Simulation summary

thermal ALD of Ir on Ir(100) from Ir(hfac)(CO)2, then N2H4, doses: 10 Pa for 2 s then 100 Pa for 10 s, with 5 s purges, hfac: hexafluoroacetylacetonate | a mean-field microkinetic model on RPBE//rev-vdW-DF2 (worse than guessing on published processes) (remark: this model missed its lab check; the model has no sink for the precursor's carbon, so any that stays limits growth; near this end, the cycles swing, perhaps falsely, and their mean is taken) | lowest temperature of the ALD window (scanned from 50 to 400 °C): 375 °C
thermal ALD of MoSi₂ on Mo/Si-terminated tetragonal MoSi₂(110) from MoF₆, then SiH₂I₂, doses: 10 Pa for 2 s then 100 Pa for 10 s, with 5 s purges | a mean-field microkinetic model on RPBE//rev-vdW-DF2 (worse than guessing on published processes) (remark: this model missed its lab check; some by-products' volatility is assumed; saturation is unsure, as dense layers rebuild the surface; a dose's limit may be the assumed depth at some temperatures) | lowest temperature of the ALD window (scanned from 50 to 400 °C): 125 °C | highest temperature of the ALD window (scanned from 50 to 400 °C): 400 °C
thermal NiCp(NO)/N₂H₄ ALD of Ni on Ni(111), doses: 10 Pa for 2 s then 100 Pa for 10 s, with 5 s purges | a mean-field microkinetic model on RPBE//rev-vdW-DF2 (worse than guessing on published processes) (remark: this model missed its lab check; the model has no sink for the precursor's carbon, so any that stays limits growth; saturation is unsure, as dense layers rebuild the surface) | lowest temperature of the ALD window (scanned from 50 to 400 °C): 325 °C
thermal ALD of Ru on Ru(0001) from Ru(hfac)2(CO)2, then O2, then CH3OH, doses: 10 Pa for 2 s then 100 Pa for 10 s then 100 Pa for 10 s, with 5 s purges, hfac: hexafluoroacetylacetonate | a mean-field microkinetic model on rev-vdW-DF2 (worse than guessing on published processes) (remark: this model missed its lab check; the model has no sink for the precursor's carbon, so any that stays limits growth; rests on which adsorbates are assumed to crowd each other; the precursor may go on decomposing, so the real window may end far lower; the film may be impure; the window has gaps) | lowest temperature of the ALD window (scanned from 50 to 400 °C): 100 °C